Simulation summary

monoclinic SrPbNb2O8 (strontium lead niobium oxide) (space group C2/m) by HSE12s -> calculated lowest direct bandgap 4.962 eV, G_VRH 26.91 GPa, isotropic Young's modulus in the Voigt–Reuss–Hill (VRH) scheme 68.54 GPa, Poisson's ratio νH in the Hill approximation 0.273, polycrystalline P-wave velocity 4.178 km s⁻¹, shear sound speed (polycrystalline) 2.333 km s⁻¹
Ba4MgTe5 (space group R-3m) by DD-r²SCANH -> calculated VBM–CBM gap 2.6 eV
monoclinic ordered CuBS1.5Se0.5 (space group C2), (001)-plane biaxial strain: -2% by GGA-PBEsol -> energy relative to the unstrained structure 7.711 meV atom⁻¹, average of the two in-plane principal stresses (tension taken as positive) -4.350 GPa
Li4RaSb2 (space group R-3m) by GGA-PBEsol -> compression modulus 30 GPa
tetragonal HfSnO4 (hafnium tin oxide) (space group I4_1/a) by vdW-DF-cx (remark: doubtful: the cell and its end members may not have kept one structure) -> mixing energy relative to HfO2 and SnO2 in the P42/nmc structure -13.58 meV atom⁻¹
rhombohedral MgS (magnesium sulfide) (space group R3m) by r2SCAN meta-GGA -> min. optical phonon freq. at Γ (imag. as negative) 37.92 1/cm, Tr(κL)/3 at 300 K 29.05 W m-1 K-1, κph(300 K) perpendicular to the c axis 30.80 W m-1 K-1, c-axis lattice thermal conductivity at 300 K 25.55 W m-1 K-1, directionally averaged lattice thermal conductivity at 300 K without isotope scattering 30.73 W m-1 K-1
trigonal CsRb2ScP2O8 (space group P-3m1) by HSE06 hybrid DFT -> enthalpy of formation -2.6 eV/atom
monoclinic C2Cl4S2 (space group P2_1/c), at p = 3 GPa by rVV10 -> volume 19 Å³ per atom
cubic Mn3ZnC (manganese zinc carbide) (space group Pm-3m), (110)-plane biaxial strain: +2.4% by BLYP -> density of states within about 0.2 eV of the Fermi energy 0.724 states/eV per atom, spin polarisation in the vicinity of the Fermi level -44.28 %, largest on-site spin moment 2.606 μ_B; vs lab value: unstrained Mn3ZnC (cubic, Pm-3m): ordered moment = 1.6 μB (for Mn, ferromagnetic cubic phase, between 233 K and 380 K)
trigonal Hg2Zn4SeTe5 (space group P3m1) by GGA-PBEsol -> elastic stiffness c44 16.25 GPa, Poisson's ratio νH in the Hill approximation 0.323, polycrystalline P-wave velocity 3.350 km s⁻¹, shear sound speed (polycrystalline) 1.714 km s⁻¹, Debye temperature from elastic constants 185.8 K
tetragonal CdSnSe2 (cadmium tin selenide) (space group P4/mmm) by LDA (VWN) (remark: doubtful) -> mean carrier speed at the Fermi energy 7.184 10⁵ m/s
tetragonal ordered SrCdSi0.5Ge0.5 (space group P4mm) by DFT-LDA -> enthalpy of formation -0.5 eV/atom
hexagonal VTe2 (vanadium telluride) (space group P6_3mc) by DFT-LDA -> density of states within about 0.2 eV of the Fermi energy 0.865 states/eV per atom, spin polarisation in the vicinity of the Fermi level 17.49 %, largest on-site spin moment 0.864 μ_B
rhombohedral ordered Mg0.5Cd0.5O (space group R-3m) by GGA-PBEsol -> enthalpy of formation -1.9 eV/atom
cubic Zr4BN3 (space group Pm-3m) by OFR2 -> enthalpy of formation -1.7 eV/atom
GeSi2 (space group I41/amd), +2% uniaxial strain along [100] by r2SCAN meta-GGA (remark: without LO-TO splitting) -> maximum zone-center phonon frequency (no LO-TO splitting) 490 1/cm